DFT-r2SCAN run on N at the Σ11 (113)[1-10] symmetric tilt grain boundary in bcc Mo, A = 0.99 nm² per solute (remark: only its sign was checked against measurements) finished: Rice-Wang change in work of separation per solute atom, solute left in its as-cleaved position (negative if embrittling) = 0.33 eV, solute-induced change in work of separation, without solute migration to a more stable surface site = 0.05 J m⁻²
DFT-r2SCAN run on Co at the hcp Ru (21-31) twin grain boundary, A = 0.93 nm² per solute (remark: only its sign was checked against measurements; the host has moments that may be an artifact) finished: free-surface minus interface segregation energy per solute atom (Rice-Wang, negative = embrittling), with the most stable site on either fracture surface = -0.46 eV, change in the Griffith work of interfacial separation due to the solute (most stable site on either fracture surface) = -0.08 J m⁻²